Within r²SCAN, Cu₂NiMnO₄ [C2/c, no. 15] is found to have a ρ of 5.97 g/cm^3, an energy above the lowest-energy combination of other phases of -19 meV atom⁻¹ and a cohesive energy of 4.68 eV atom⁻¹. HgCd2 [I4/mmm] was studied in r²SCAN+rVV10, where its ρ equals 10.66 g/cm^3, its energy above the lowest-energy combination of other phases equals -2 meV atom⁻¹, its cohesive energy equals 1.15 eV atom⁻¹ and its DOS at EF equals 0.27 per eV per atom. Hf₄InGaC₂ [R3m, no. 160] was studied in r²SCAN, where its ρ equals 11.32 g/cm^3, its energy above the lowest-energy combination of other phases equals 105 meV atom⁻¹, its cohesive energy equals 6.49 eV atom⁻¹ and its DOS at EF equals 0.43 per eV per atom. SmCuAsO [P4/nmm] was studied in r²SCAN+rVV10, where its ρ equals 7.63 g/cm^3, its energy above the lowest-energy combination of other phases equals -12 meV atom⁻¹ and its DOS at EF equals 0.36 per eV per atom.